When AgIn₅Se₈ (P4̄2m) is calculated with r2SCAN+rVV10, the rms displacement of Ag along c at 298 K is 0.198 Å, the rms displacement of Ag perpendicular to c at 298 K is 0.186 Å, the rms displacement of In along c at 298 K is 0.129 Å, the rms displacement of In perpendicular to c at 298 K is 0.121 Å, the rms displacement of Se along c at 298 K is 0.122 Å and the rms displacement of Se perpendicular to c at 298 K is 0.127 Å.